Calculated properties

| Formula | Space group | Method | Atomic volume [A^3/atom] |
|---|---|---|---|
| W-Mo compound W5Mo3 | P4/mmm, No. 123 | DFT-r2SCAN | 15.8 |
| Ag-Zn-Al compound Ag14ZnAl | Amm2, No. 38 | DFT-r2SCAN | 17.0 |
| MgCdIn2Cl6 | P4mm | r2SCAN+rVV10 | 25.9 |
| La-Y-Cu compound La2YCu9 | R-3m, No. 166 | DFT-r2SCAN | 16.3 |